the reaction Ru(CH2CHCHCH2)(PhEt)(g) + 5 H2(g) → Ru(s) + PhEt(g) + 4 CH4(g), PhEt: ethylbenzene by CCSD(T) with measured sublimation enthalpies => ΔH_rxn(298 K) -4.85 eV
the reaction Mo((CH3)3CN)2(N(CH3)2)2(g) + 3 H2(g) → Mo(s) + 4 HCN(g) + 8 CH4(g) by ωB97M(2) with measured sublimation enthalpies (remark: the same calculation in ωB97M-V missed its lab check) => ΔH_rxn(298 K) 0.39 eV